First-principles data

BeNiCl (beryllium nickel chloride) [P4/nmm] by r²SCAN+rVV10 (remark: the magnetic order is undecided) -> net magnetization 0.08 Bohr magnetons per atom
NdCu2Ga2 [I4/mmm] by r2SCAN (remark: 4f moments left out) -> net magnetization 0.00 Bohr magnetons per atom
Sc<sub>4</sub>Ru<sub>7</sub>SiAs<sub>5</sub> [I4mm] by r2SCAN -> net magnetization 0.00 Bohr magnetons per atom
CONS [C2/c] by r²SCAN+D4 -> net magnetization 0.00 Bohr magnetons per atom
CaRh<sub>2</sub>B<sub>2</sub> (calcium rhodium boride) [Fddd] by r2SCAN -> net magnetization 0.00 Bohr magnetons per atom
SiHBr<sub>3</sub> [P2<sub>1</sub>2<sub>1</sub>2<sub>1</sub>] by r²SCAN+D4 -> net magnetization 0.00 Bohr magnetons per atom
KNi<sub>2</sub>Be<sub>4</sub>As<sub>2</sub> (potassium nickel beryllium arsenide) [P4/mmm] by PBEsol -> net magnetization 0.00 Bohr magnetons per atom
Sr<sub>2</sub>TiH<sub>6</sub> (strontium titanium hydride) [P-3m1] by PBE -> net magnetization 0.00 Bohr magnetons per atom
orthorhombic CrVO<sub>4</sub> [Cmcm] by r²SCAN+rVV10 -> net magnetization 0.00 Bohr magnetons per atom
AgFe<sub>2</sub>OF<sub>5</sub> [Amm2] by r²SCAN+U -> net magnetization 0.00 Bohr magnetons per atom
Ba<sub>2</sub>MnTcO<sub>6</sub> (barium manganese technetium oxide) [P-3m1] by r²SCAN+U -> net magnetization 0.00 Bohr magnetons per atom
Ca<sub>2</sub>FeTcO<sub>6</sub> (calcium iron technetium oxide) [P2<sub>1</sub>/c] by r2SCAN -> net magnetization 0.30 Bohr magnetons per atom
LiAu2 [Pnma] by r2SCAN -> net magnetization 0.00 Bohr magnetons per atom
CsSnBrCl<sub>2</sub> perovskite [P4/mmm] by HSEsol -> net magnetization 0.00 Bohr magnetons per atom
Nb-Ni-Os compound Nb<sub>4</sub>Ni<sub>3</sub>Os<sub>9</sub> [P4/mmm] by r2SCAN -> net magnetization 0.00 Bohr magnetons per atom
Cu<sub>2</sub>GeN<sub>2</sub> [I-42d] by HSEsol -> net magnetization 0.00 Bohr magnetons per atom
Co<sub>9</sub>Cl (cobalt chloride) [P4/nmm] by PBE -> net magnetization 1.53 Bohr magnetons per atom
CaHg2Al2 [I4/mmm] by r2SCAN -> net magnetization 0.00 Bohr magnetons per atom
NaVO<sub>3</sub> (sodium vanadium oxide) [Pnma] by PBE -> net magnetization 0.00 Bohr magnetons per atom
Cs4BiCl [I41/a] by PBE -> net magnetization 0.00 Bohr magnetons per atom
Li<sub>3</sub>B<sub>4</sub>N<sub>5</sub> [Cm] by r2SCAN -> net magnetization 0.00 Bohr magnetons per atom
Gd<sub>2</sub>Ti<sub>5</sub>Te<sub>12</sub> (gadolinium titanium telluride) [P-3] by r²SCAN+rVV10 -> net magnetization 0.00 Bohr magnetons per atom
FePdO4 [Cmmm] by r2SCAN -> net magnetization 0.00 Bohr magnetons per atom
NH<sub>4</sub>P [P-1] by PBE+D3 -> net magnetization 0.00 Bohr magnetons per atom